At the r2SCAN+rVV10 level, an F atom (in a molecule with no bond to the surface; bonded to Cl; accepting an H bond from O; one of 2 alike) of intact adsorbed ClF3 on Si(100)-(2×1):H,OH with one of each on every dimer and all OH along the same edge of the row (coverage 0.85 per nm²) (remark: the surface is metastable, as it has a lower form; at best metastable, as a reacted form is lower) shows a bond length F-Cl of 1.83 Å, a hydrogen-bond length from H to its acceptor (accepted from O) of 1.87 Å and a height above the adsorbate-free surface's top heavy atom of 0.9 Å.